Crystal  Symmetry  Theory  Remark  Result
LiB6 (lithium hexaboride)  F-43m, no. 216  DFT (PBE)  -  ρ 2.24 g/cm^3; decomposition energy ΔEd (compound minus competing phases) 126 meV atom⁻¹; cohesive energy Ec 5.63 eV per atom
UV2N2  R-3m, no. 166  r2SCAN meta-GGA  -  formation energy -1.1 eV per atom
K2NaMoF6  Fm-3m  r2SCAN+U  the magnetic order is undecided  largest local moment 1.72 μB; spontaneous magnetization 0.23 T; energy change from FM to the most stable non-FM ordering 0.0 meV per magnetic atom
CaMgCu2As2  P4/nmm, no. 129  HSE06 hybrid DFT  -  magnetic moment 0.0 μB per atom